With hybrid DFT (HSE06), we obtain for the (0 1 0) facet of BaVSn2F8 (P-1) (slab thickness = 11.0 Å) an electron affinity of 2.00 eV.
With DFT (r2SCAN), we obtain for Sn2GeSiO8 (C2) an electron band mass of 0.47 m0.
Calculations on Mg3Gd2Ni2 (Cmmm) with DFT (PBEsol) yield an average volume per atom of 21.2 Å³ per atom.
Calculations on Ti5In4Al (P4/mmm) with DFT (PBEsol) (remark: without LO-TO splitting) yield a highest Γ-point phonon frequency of 321 cm^-1.
With DFT (PBEsol), we obtain for HfZrN2 (C2/m) a DOS within ~0.2 eV of EF of 0.251 states/eV per atom, a GH of 168.9 GPa, a modulus of elasticity (Hill average) of 420.7 GPa, a Voigt-Reuss-Hill Poisson ratio ν_VRH of 0.245, a polycrystalline longitudinal elastic wave velocity vl of 6.844 km s⁻¹ and a transverse elastic wave velocity in the polycrystal of 3.976 km s⁻¹.
With hybrid DFT (HSE06), we obtain for an Y substitutional on Sc (YSc) (next to 4 As and 2 Se) in Sc5As2Se2 (Cmce) (on 1 of 20 sublattice sites) a DOS within ~0.4 eV of EF of 0.573 states/eV per atom.
With DFT (r2SCAN), we obtain for the (10-11) facet of Lu2O3 (R-3c) (slab thickness = 9.2 Å) a calculated energy band gap of 3.21 eV. In the lab, bulk Lu2O3 (cubic, Ia-3) shows a band gap of 5.8 eV.
Calculations on a neutral O interstitial defect (O_i) in NaCuS (P6_3/mmc) (pure-element reservoirs, 24-atom supercell) with r²SCAN+D4 yield an energy of formation of -0.47 eV.
With mBEEF, we obtain for the (1 0 0) facet of Mg4CuZn (I422) (slab thickness = 9.8 Å) a work function of 3.67 eV.
With DFT (r2SCAN), we obtain for Pd2Pt3Te (C2/m) a heat of formation of -0.09 eV atom⁻¹.
Calculations on a S substitutional on Cl (SCl) (2-fold site) in TaOCl2Br (C2/m) (on 1 of 12 sublattice sites) with rVV10 yield a net spin magnetic moment per cell of 1 Bohr magnetons and a maximum local spin moment of 0.668 Bohr magnetons.
With DFT (PBEsol), we obtain for a Lu substitutional on Y (LuY) in YMnCrSi2 (I-4m2) (on 1 of 5 sublattice sites) an a-axis lattice constant of 3.853 Å, a cell length c of 10.36 Å, an average distance from the dopant site to its 16 nearest neighbors of 3.097 Å and a ΔV/V (per-atom volumes) of -0.805 %.